Calculated properties

compound & space group & theory & remark & result \\
\hline
CaMnAlIn2 & P4/mmm & PET-OMat-S (machine-learned potential) & not the ground state; without LO-TO splitting & maximum zone-center phonon frequency (no LO-TO splitting) 436 1/cm \\
cubic TaW2Ag & Fm-3m & r2SCAN+SOC & doubtful & average electron speed at the Fermi level 2.007 10⁵ m/s \\
tetragonal MnNiP & P4/nmm & r2SCAN+rVV10 & - & net spin moment 1.0 Bohr magnetons per atom \\
orthorhombic TiPdGe & Pnma & vdW-DF3-opt1 & - & calculated band gap E_g 0.0 eV \\